Computed values

Compound  Symmetry  System  Method  Remark  Result
trigonal Ti2CrN3  P-3m1, #164  neutral vacancy on the nitrogen sublattice (V_{N}) (site 2 of 3), supercell size: 48 atoms  optPBE-vdW  -  electronic DOS in a window of about ±0.4 eV centered on the Fermi energy 0.435 states/eV per atom; DOS spin polarization near E_F -5.59 %; total spin magnetic moment of the cell 16.29 μB; largest on-site spin moment 2.326 μB
Fe3Ni13  P-6m2  -  DFT-PBEsol  -  electronic DOS in a window of about ±0.4 eV centered on the Fermi energy 1.043 states/eV per atom; DOS spin polarization near E_F -56.96 %; largest on-site spin moment 2.829 μB
tetragonal Ti2FePt2CuAl2  P-4m2, #115  substitutional silver on the copper site (Ag_{Cu}), on 1 of 4 sublattice sites  BEEF-vdW  -  electronic DOS in a window of about ±0.4 eV centered on the Fermi energy 0.538 states/eV per atom; DOS spin polarization near E_F 17.10 %; total spin magnetic moment of the cell 6.245 μB; largest on-site spin moment 1.680 μB
rhombohedral GeSi8C  R3m, #160  -  TM  -  electronic DOS in a window of about ±0.4 eV centered on the Fermi energy 0.078 states/eV per atom
Pt5NiAl9  P3m1  neutral Al vacancy (site 1 of 9), 45-atom cell  DFT (r2SCAN)  -  electronic DOS in a window of about ±0.4 eV centered on the Fermi energy 0.228 states/eV per atom
WAl12  Im-3  Zr substituting for Al, 1 in 24  hybrid DFT (HSE06)  -  electronic DOS in a window of about ±0.4 eV centered on the Fermi energy 0.303 states/eV per atom
AuCu5Sn6  R-3  In substituting for Sn, 1 in 12  DFT-PBEsol  -  electronic DOS in a window of about ±0.4 eV centered on the Fermi energy 0.324 states/eV per atom
orthorhombic Li2Tl  Cmcm, #63  substitutional silver on the thallium site (Ag_{Tl}), on 1 of 12 sublattice sites  r2SCAN+SOC  -  electronic DOS in a window of about ±0.4 eV centered on the Fermi energy 0.279 states/eV per atom
YIn3  C2/m  neutral Y vacancy (site 2 of 2), 36-atom cell  DFT-PBEsol  -  electronic DOS in a window of about ±0.4 eV centered on the Fermi energy 0.446 states/eV per atom
tetragonal Sc2Rh5B2Ge  P4/mbm, #127  substitutional arsenic on the germanium site (As_{Ge}), on 1 of 4 sublattice sites  optB88-vdW  -  electronic DOS in a window of about ±0.4 eV centered on the Fermi energy 0.279 states/eV per atom
Rh2ZnPdBi8  I4/mmm  -  hybrid DFT (HSE06)  doubtful  electronic DOS in a window of about ±0.4 eV centered on the Fermi energy 0.285 states/eV per atom; alloy formation enthalpy from the P4/mmm parent compounds RhPdBi4 and RhZnBi4 -17.84 meV atom⁻¹
orthorhombic Si4C  Imm2, #44  substitutional bismuth on the silicon site (Bi_{Si}) (site 2 of 5), on 1 of 40 sublattice sites  rev-vdW-DF2  -  electronic DOS in a window of about ±0.4 eV centered on the Fermi energy 0.112 states/eV per atom
tetragonal ZrV2B2  I4/mmm, #139  substitutional molybdenum on the vanadium site (Mo_{V}), on 1 of 10 sublattice sites  r2SCAN+SOC  -  electronic DOS in a window of about ±0.4 eV centered on the Fermi energy 0.443 states/eV per atom
TaNiP  Pnma  -  DFT-PBEsol  -  electronic DOS in a window of about ±0.4 eV centered on the Fermi energy 0.349 states/eV per atom
tetragonal Y2RuNi  P4/mmm, #123  substitutional calcium on the yttrium site (Ca_{Y}), on 1 of 16 sublattice sites  DFT-PBEsol  -  electronic DOS in a window of about ±0.4 eV centered on the Fermi energy 0.469 states/eV per atom
rhombohedral TiCuAl5  R3m, #160  substitutional zinc on the aluminum site (Zn_{Al}) (site 4 of 5), on 1 of 20 sublattice sites  HSEsol  -  electronic DOS in a window of about ±0.4 eV centered on the Fermi energy 0.464 states/eV per atom
orthorhombic InSn  Pmmn, #59  substitutional zinc on the indium site (Zn_{In}), 6.25% Zn substitution  DFT (LDA)  -  electronic DOS in a window of about ±0.4 eV centered on the Fermi energy 0.461 states/eV per atom
orthorhombic Ca6AuZn5  Cmmm, #65  -  BEEF-vdW  -  electronic DOS in a window of about ±0.4 eV centered on the Fermi energy 0.676 states/eV per atom
rhombohedral Ba2PdCuAl6  R-3m, #166  -  hybrid DFT (HSE06)  -  electronic DOS in a window of about ±0.4 eV centered on the Fermi energy 0.236 states/eV per atom
Ba2PtPd3Ga4  C222  Cd substituting for Pd (5-fold site), 1 in 9  DFT-PBEsol  -  electronic DOS in a window of about ±0.4 eV centered on the Fermi energy 0.525 states/eV per atom
tetragonal Fe2CoRu5Ga8  I4/mmm, #139  -  DFT-PBEsol  -  electronic DOS in a window of about ±0.4 eV centered on the Fermi energy 0.839 states/eV per atom; DOS spin polarization near E_F -24.31 %; largest on-site spin moment 1.227 μB; alloy formation enthalpy from the P4/mmm parent compounds FeCo3Ga4 and FeRu3Ga4 1.899 meV atom⁻¹
rhombohedral Sc2InS  R-3m, #166  substitutional selenium on the sulfur site (Se_{S}), on 1 of 7 sublattice sites  DFT-PBEsol  -  electronic DOS in a window of about ±0.4 eV centered on the Fermi energy 0.502 states/eV per atom
RhHg2  P4/mmm  Cd substituting for Hg, 1 in 16  DFT (r2SCAN)  -  electronic DOS in a window of about ±0.4 eV centered on the Fermi energy 0.381 states/eV per atom
trigonal WAlN2  P3m1, #156  -  HSE03  -  electronic DOS in a window of about ±0.4 eV centered on the Fermi energy 0.195 states/eV per atom
tetragonal indium bismuthide  P4/nmm, #129  -  AM05  -  electronic DOS in a window of about ±0.4 eV centered on the Fermi energy 0.357 states/eV per atom
CuInTe2  R3m  -  DFT (r2SCAN)  -  electronic DOS in a window of about ±0.4 eV centered on the Fermi energy 0.126 states/eV per atom
CaSn2Sb  P4/mmm  neutral Sb-on-Sn antisite, 32-atom cell  r2SCAN+SOC  -  electronic DOS in a window of about ±0.4 eV centered on the Fermi energy 0.467 states/eV per atom
tetragonal SrPd2InSi  P4/nmm, #129  substitutional calcium on the strontium site (Ca_{Sr}), 25% Ca substitution  DFT-PBEsol  -  electronic DOS in a window of about ±0.4 eV centered on the Fermi energy 0.523 states/eV per atom
cubic NpAl2  Fd-3m, #227  neutral vacancy on the neptunium sublattice (V_{Np}), supercell size: 24 atoms  DFT-PBEsol  -  electronic DOS in a window of about ±0.4 eV centered on the Fermi energy 1.790 states/eV per atom; DOS spin polarization near E_F 68.96 %; total spin magnetic moment of the cell 29.04 μB; largest on-site spin moment 3.683 μB
monoclinic SnPb2Ge2Si  Cm, #8  -  DFT (r2SCAN)  -  electronic DOS in a window of about ±0.4 eV centered on the Fermi energy 0.158 states/eV per atom; alloy formation enthalpy from the Cm parent compounds SnGe4Si and SnPb4Si 67.91 meV atom⁻¹
Ni3Zn4  P63/m  Al substituting for Zn (next to 9 Ni and 3 Zn), 1 in 16  r2SCAN+SOC  -  electronic DOS in a window of about ±0.4 eV centered on the Fermi energy 0.487 states/eV per atom
Nb2TiSe6  -  substitutional phosphorus on the selenium site (P_{Se}) (next to 1 Nb and 2 Ti) in a sheet, on 1 of 18 sublattice sites  HSE12+SOC  -  electronic DOS in a window of about ±0.4 eV centered on the Fermi energy 0.297 states/eV per atom